Calculated properties

## 4H-SiC in P63mc, Ga on Si's site next to O on C's site, in its lowest form at each charge
r2SCAN results
remark: not checked against measurements
(0/-1) thermodynamic transition level above the valence band edge: 2.55 eV
pressure coefficient of ε(0/-1) − E$_V$: 10 meV/GPa
pressure dependence of the (0/-1) level depth below E$_C$, d(E$_C$ − E$_T$)/dP: -8 meV/GPa